Computed values

Cu in Fm-3m, free-standing 2.27 nm thick (111) film, 11 atomic layers, 300 K, current along [10-1]
functional: RPBE on rescaled r2SCAN geometries
remark: not checked against measurements
ballistic conductance per unit width: 33.7 G₀/nm
ballistic electrical conductance divided by cross-section area: 1.12 ×10¹⁵ S/m²
(G_bal/A)/(G_bal/A)_bulk: 1.00
ratio of electrical conductivity to that of the bulk for a common constant relaxation time: 0.947

Ir in Fm-3m, #225, unsupported (110) film with a thickness of 0.68 nm, made, 5 atomic layers, 300 K, current along [001]
functional: RPBE on rescaled r2SCAN geometries
remark: not checked against measurements; functionals differ widely on its moments
ballistic conductance per unit width: 12.5 G₀/nm
ballistic electrical conductance divided by cross-section area: 1.41 ×10¹⁵ S/m²
(G_bal/A)/(G_bal/A)_bulk: 0.703
ratio of electrical conductivity to that of the bulk for a common constant relaxation time: 0.347
percentage of ballistic conductance carried by majority-spin electrons: 51 %